With MACE-MPA-0 (machine-learned potential), we obtain for CsKIn2O2 (space group Cm) a lowest optical phonon at the zone centre (negative if imaginary) of 42.91 cm⁻¹. With PET-MAD-S 1.6 (machine-learned potential), we obtain for hexagonal Ta4Ti3 (space group P6/mmm) a lowest optical phonon at the zone centre (negative if imaginary) of 74.22 cm⁻¹.